Computed values

- YScIrZn [F4̄3m]: DFT (PBEsol) bulk modulus 114 GPa
- MgLi₂SiSe₂S₂ [C2]: optB88-vdW bulk modulus 41 GPa
- CdHgZn₂Te₃Se [Pm]: GAM bulk modulus 32 GPa
- Ca₂MgCo₂ [C2/m]: MACE-MPA-0 (machine-learned potential) (remark: doubtful: it relaxed to a cell whose proportions differ from the given one's by over 8%) bulk modulus 34 GPa